Computed values

r2SCAN+rVV10 gives monoclinic LiOH·H<sub>2</sub>O (C2/m) (300 K) a lattice thermal conductivity (κ<sub>l</sub>) along [100] of 6.2 W m⁻¹ K⁻¹, a LTC along the b-axis of 7.0 W m⁻¹ K⁻¹ and a lattice part of the thermal conductivity along c of 6.4 W m⁻¹ K⁻¹.
r2SCAN predicts that RbInP2O7 (P21/c) (at 300 K) has a lattice thermal conductivity (κ<sub>l</sub>) along [100] of 0.86 W m⁻¹ K⁻¹, a LTC along the b-axis of 0.91 W m⁻¹ K⁻¹ and a lattice part of the thermal conductivity along c of 1.1 W m⁻¹ K⁻¹.